Calculated properties

crystal; symmetry; case; functional; remark; result
Be3MgSeTe3; R3m; -2.4% uniaxial strain along [0001], other dimensions held; r²SCAN; -; "energy relative to the unstrained cell 5.572 meV/atom; uniaxial stress, positive in tension -3.192 GPa"
ZrRhBi; F-43m; +2% biaxial strain in the (001) plane, other dimensions held; r²SCAN; -; "energy relative to the unstrained cell 15.86 meV/atom; mean in-plane stress, positive in tension 5.528 GPa"
CdZnTe2; Pmm2; +1% biaxial strain in the (001) plane; LDA; -; "energy relative to the unstrained cell 1.000 meV/atom; mean in-plane stress, positive in tension 0.535 GPa"
monoclinic AlNbO4; -; +1% biaxial strain in the (001) plane; SOGGA; -; "energy relative to the unstrained cell 2.502 meV/atom; mean in-plane stress, positive in tension 3.744 GPa"
Sb2SnSe5; P1; -0.8% biaxial strain in the (001) plane; SCAN+rVV10; -; "energy relative to the unstrained cell 0.303 meV/atom; mean in-plane stress, positive in tension -0.159 GPa"
BaSrCa2P2O; I4mm; +1% uniaxial strain along [001]; LDA; -; "energy relative to the unstrained cell 0.611 meV/atom; uniaxial stress, positive in tension 0.900 GPa"
ordered Ga0.75Al0.25N; P-43m; +0.8% uniaxial strain along [001]; MACE-MPA-0 (machine-learned potential); -; "energy relative to the unstrained cell 0.329 meV/atom; uniaxial stress, positive in tension 1.177 GPa"
LuCuO2; P63/mmc; -1% biaxial strain in the (10-10) plane; optB88-vdW; -; "energy relative to the unstrained cell 2.413 meV/atom; mean in-plane stress, positive in tension -2.688 GPa"
CaB2HfO6; R-3c; -2.4% biaxial strain in the (0001) plane; r2SCAN+SOC; -; "energy relative to the unstrained cell 10.90 meV/atom; mean in-plane stress, positive in tension -6.500 GPa"
MgBe2ZnS4; P-42m; +2% biaxial strain in the (001) plane; r²SCAN; -; "energy relative to the unstrained cell 4.767 meV/atom; mean in-plane stress, positive in tension 2.116 GPa"
ScSnIO6; P312; +2.4% biaxial strain in the (0001) plane, other dimensions held; PET-OMat-S (machine-learned potential); -; "energy relative to the unstrained cell 13.82 meV/atom; mean in-plane stress, positive in tension 6.008 GPa"
YbHgSn; P63mc; +2% biaxial strain in the (0001) plane, other dimensions held; r²SCAN; -; "energy relative to the unstrained cell 9.223 meV/atom; mean in-plane stress, positive in tension 2.708 GPa"
t-ZrO2; -; +1% biaxial strain in the (100) plane; rigid-ion Morse (force field); doubtful; "energy relative to the unstrained cell 3.629 meV/atom; mean in-plane stress, positive in tension 5.183 GPa"
Zn2GaAl3O8; R-3m; -1.2% biaxial strain in the (0001) plane; r²SCAN; -; "energy relative to the unstrained cell 3.831 meV/atom; mean in-plane stress, positive in tension -5.386 GPa"
InGaZnO4; R3m; -1.5% uniaxial strain along [11-20]; r²SCAN; -; "energy relative to the unstrained cell 1.407 meV/atom; uniaxial stress, positive in tension -2.591 GPa"
CoNi3Si8; Pm-3m; -1.5% uniaxial strain along [110]; GFN1-xTB (tight binding); -; "energy relative to the unstrained cell 0.644 meV/atom; uniaxial stress, positive in tension -0.985 GPa"